First-principles data

formula, symmetry, case, functional, a_iso(¹⁴N) [MHz], ¹⁴N anisotropic hyperfine constant b (A∥ = a + 2b) [MHz], ¹⁴N quadrupole coupling constant e²qQ/h [MHz], spin-up minus spin-down electron count in the atom's Voronoi cell [electrons]
β-Si3N4, P63/m, "Si on N's site next to a vacancy of N, charge +1, spin 1/2, on the N site with 3 Si at a mean 1.73 Å and the N site with 3 Si at a mean 1.74 Å, about C1 symmetry, nucleus: N with 3 Si at 1.71 to 1.73 Å, 1.73 Å from the atom with the most spin", DD-PBE0 on HSE06 geometries, 19.6, 2.46, -2.14, 0.051
wurtzite GaN, -, "Ti in an interstitial position, charge +3, spin 1/2, about Cs symmetry, nucleus: N with 1 Ti at 1.83 Å and 3 Ga at 1.98 to 2.05 Å, 1.83 Å from the atom with the most spin", PBEsol on HSE06 geometries, -3.45, 0.69, -1.87, -0.020